{"compound": "NiAs-type AsTi", "space_group": "No. 194", "method": "LAK", "density of electronic states g(E) within roughly 0.2 eV on either side of the Fermi level [states/eV per atom]": 0.764, "average band velocity magnitude at EF [10⁵ m/s]": 3.176}
{"compound": "ordered CdSe0.25Te0.75", "space_group": "No. 6", "system": "-1.5% equibiaxial strain in (001), other strain components zero", "method": "DFT (LDA)", "calculated min. direct gap [eV]": 0.343}
{"compound": "N4Sc3Ti", "space_group": "No. 65", "method": "MACE-MPA-0 (machine-learned potential)", "modulus of rigidity (Hill average) [GPa]": 167.8, "E_VRH [GPa]": 401.1, "Poisson's ratio (Hill)": 0.195, "longitudinal wave speed cL in a polycrystal [km/s]": 9.880, "transverse elastic wave velocity in the polycrystal [km/s]": 6.080, "Debye temperature from elastic constants [K]": 900.4}
{"compound": "ordered AlAs0.4Sb0.6", "space_group": "No. 160", "system": "using the Ga5As2Sb3 cell parameters", "method": "GW (G₀W₀@r2SCAN)", "calculated min. direct gap [eV]": 1.430}
{"compound": "ordered Cd0.125Hg0.125Zn0.75Te", "space_group": "No. 156", "method": "DD-r2SCANH", "calculated bandgap energy [eV]": 1.50}
{"compound": "AuLaPtZn", "space_group": "No. 160", "method": "PET-MAD-S 1.6 (machine-learned potential)", "remark": "without LO-TO splitting", "highest-frequency Γ mode without LO–TO splitting [cm^-1]": 180}
{"compound": "PtS3SeZr", "space_group": "No. 8", "method": "rVV10", "modulus of rigidity (Hill average) [GPa]": 20.01, "E_VRH [GPa]": 51.06, "Poisson's ratio (Hill)": 0.276}
{"compound": "LaS2Sc", "space_group": "No. 160", "method": "DFT-r2SCAN", "density of electronic states g(E) within roughly 0.2 eV on either side of the Fermi level [states/eV per atom]": 0.323, "ħω_p (directional average) [eV]": 2.449, "Drude plasma frequency for light polarized in the basal plane [eV]": 2.712, "Drude plasma energy ħω_p along the c axis [eV]": 1.813, "direction-averaged resistivity scaling figure of merit (ρ0λ) [10⁻¹⁶ Ω m²]": 36.40, "product of resistivity and electron mean free path in the ab plane [10⁻¹⁶ Ω m²]": 30.84}
{"compound": "GaSc2Si2", "space_group": "No. 127", "method": "HISS", "volume [Å³ per atom]": 17.1}
{"compound": "ordered Sn0.5Ge1.5O3", "space_group": "No. 146", "method": "optB88-vdW", "lowest ω_opt(Γ) (< 0 if imaginary) [cm^-1]": 124.2}
{"compound": "Ce2N2Se", "space_group": "P-3m1", "system": "-2% biaxial strain in the (0001) plane", "method": "PET-OMat-S (machine-learned potential)", "lowest ω_opt(Γ) (< 0 if imaginary) [cm^-1]": 114.2}
{"compound": "Sr6SnS8", "space_group": "Fm-3m", "method": "PET-MAD-S 1.6 (machine-learned potential)", "longitudinal wave speed cL in a polycrystal [km/s]": 5.056, "transverse elastic wave velocity in the polycrystal [km/s]": 2.971, "Debye temperature from elastic constants [K]": 321.0}
{"compound": "Cu3Ti", "space_group": "No. 139", "system": "using the TiAl3 cell parameters", "method": "DFT (LDA)", "density of electronic states g(E) within roughly 0.2 eV on either side of the Fermi level [states/eV per atom]": 1.093, "average band velocity magnitude at EF [10⁵ m/s]": 2.241, "maximum spin magnetic moment on a single atom [μB]": 0.058}
{"compound": "GaNb2", "space_group": "No. 139", "method": "MS-PBEl", "density of electronic states g(E) within roughly 0.2 eV on either side of the Fermi level [states/eV per atom]": 0.966, "average band velocity magnitude at EF [10⁵ m/s]": 2.833}
{"compound": "MoRh", "space_group": "Cmmm", "method": "rev-vdW-DF2", "density of electronic states g(E) within roughly 0.4 eV on either side of the Fermi level [states/eV per atom]": 0.657}
{"compound": "AuFrSe", "space_group": "No. 63", "method": "DFT-PBEsol", "volume [Å³ per atom]": 36.9}
{"compound": "Pb2Ru", "space_group": "No. 140", "system": "P = 4.5 GPa", "method": "DFT-r2SCAN", "remark": "without LO-TO splitting", "highest-frequency Γ mode without LO–TO splitting [cm^-1]": 192}
{"compound": "BaCa2S3", "space_group": "No. 164", "method": "GLLB-SC", "electron effective mass m* [m_e]": 0.47}
{"compound": "CuGePS", "space_group": "R3m", "method": "DFT-r2SCAN", "unit-cell parameter a [Å]": 3.747, "cell length c [Å]": 18.46, "calculated density [g/cm³]": 4.420, "average nearest-neighbor distance [Å]": 2.215, "minimum first-shell distance around Cu [Å]": 2.219, "maximum first-shell Cu–neighbour separation r_max [Å]": 2.284}
{"compound": "CdScZnZr", "space_group": "No. 139", "system": "using the YZrZnCd cell parameters", "method": "DFT-r2SCAN", "remark": "without LO-TO splitting", "highest-frequency Γ mode without LO–TO splitting [cm^-1]": 208}
{"compound": "In2K", "space_group": "No. 74", "method": "DFT-PBEsol", "ΔHf [eV/atom]": -0.16}
{"compound": "AuGaNi2", "space_group": "No. 123", "method": "DFT (LDA)", "remark": "without LO-TO splitting", "highest-frequency Γ mode without LO–TO splitting [cm^-1]": 251}
{"compound": "AsBi2P5S12", "space_group": "No. 6", "method": "rVV10", "ΔHf [eV/atom]": -0.20}
{"compound": "B1 OZn", "system": "(110) plane strained biaxially by +0.75%", "method": "DFT-HSE06", "calculated min. direct gap [eV]": 3.611, "experiment": "unstrained OZn (wurtzite, P63mc): band gap 3.44 eV (low temperature)"}